Calculated properties

Within GAM, the (110) surface of MgGa2GeO6 (space group C2/c) (12.9 Å film) (remark: doubtful: it includes the strain energy of another functional's geometry) is found to have an E_surf of 0.81 J m⁻². V8Al (110) (space group I4/mmm, #139) (film thickness 12.6 Å) was studied in MACE-MPA-0 (machine-learned potential), where its E_surf equals 2.63 J m⁻². Within DFT (r2SCAN), LaIrNi2 (11-20) (space group R3m, #160) (film thickness 8.4 Å) is found to have an E_surf of 1.73 J m⁻². AuCu3-type YbIn3 (111) (film thickness 5.3 Å) was studied in DFT-PBEsol, where its E_surf equals 0.77 J m⁻².